Calculated properties

* barium tetragermanate [P321, trigonal], Al_Ge defect, Wyckoff position 1a at (0, 0, 0), chemical potentials most favourable to the defect: r2SCAN with HSE06 band edges (remark: The perfect crystal gains by a distortion that a defect or a carrier set off in another calculation, so it is probably unstable at 0 K, and these numbers are for the undistorted form) formation energy at the VBM for charge state 0 1.62 eV, formation energy at the VBM for charge state -1 3.25 eV
* magnesium ultraphosphate [P21/c, monoclinic], negative charge carriers (e⁻): r2SCAN+SOC S (300 K, doping 1e+18 cm⁻³) -420 μV/K, S (300 K, doping 1e+19 cm⁻³) -228 μV/K, S (300 K, doping 1e+20 cm⁻³) -76 μV/K
* YBiS [P4/nmm, tetragonal]: r2SCAN+rVV10 luminous transmittance of a 10 nm thick film 61 %
* ScTiSbO6 [P-31c, trigonal], Al_Ti defect, under the most favorable growth conditions for the defect: r2SCAN with HSE06 band edges (remark: further charges may be stable) energy of defect formation with the Fermi level at the gap centre 0.29 eV
* MoCrRuPt [Pmmm, orthorhombic]: r2SCAN+SOC magneto-crystalline anisotropy energy density K_MCA 6.45 MJ/m³, MAE 2.3 meV per magnetic atom, anisotropy field 49 T, magnetic hardness parameter √(K/(μ₀M_s²)) 8.58, theoretical maximum energy product 22 kJ/m³
* Y2PtIn3 [Pmm2, orthorhombic]: r2SCAN meta-GGA EFG V_zz (Pt) 34.1 ×10²¹ V/m², η of the EFG at Pt 0.29
* Ba7TeSe5 [Cmcm]: r2SCAN+rVV10 energy above the ground-state hull 37 meV atom⁻¹, cohesive energy 4.56 eV per atom, DOS(E_F) 0.29 per eV per atom, unrenormalised electronic heat capacity coefficient 9.0 mJ/(mol K²), density ρ 4.93 g/cm³, DFT+SOC formation energy -2.130 eV per atom
* MnNiRhPt [Pmmm, orthorhombic]: r2SCAN meta-GGA η of the EFG at Mn 0.13
* Y4CAs [C2/c]: r2SCAN+rVV10 Drude plasma energy ħΩ_p 1.18 eV, √⟨v_F²⟩ 1.78 ×10⁵ m/s, ρ·λ 66.7 ×10⁻¹⁶ Ω m², minimum unscreened plasma frequency 0.87 eV, maximum Drude plasma frequency 1.35 eV, ρλ along the most favorable axis 53.8 ×10⁻¹⁶ Ω m²
* PtSi3As2 [P1, triclinic], p-type transport: r2SCAN+SOC (remark: The undoped crystal's own electrons and holes change the coefficient by 10 μV/K or more up to 10¹⁸ per cm³ at 600 K and up to 10¹⁹ at 900 K, and the second set's often at heavier doping and lower temperature too. Those values, of which some even have their sign reversed, hang on the gap, and on giving electrons and holes the same relaxation time. r2SCAN usually makes a gap too narrow. HSE06 gives these bands a gap of 0.76 eV) S (900 K, doping 1e+18 cm⁻³) -72 μV/K
* La5GaGe2 [I4/mcm, tetragonal]: r2SCAN meta-GGA magnetic moment 0.00 μ_B/atom
* alpha-gallium orthoarsenate: r2SCAN meta-GGA rms thermal displacement of Ga atoms parallel to c at 298 K 0.086 Å, u_rms,⊥c(Ga, 298 K) 0.091 Å, rms thermal displacement of As atoms parallel to c at 298 K 0.082 Å, u_rms,⊥c(As, 298 K) 0.087 Å, rms thermal displacement of O atoms parallel to c at 298 K 0.109 Å, u_rms,⊥c(O, 298 K) 0.116 Å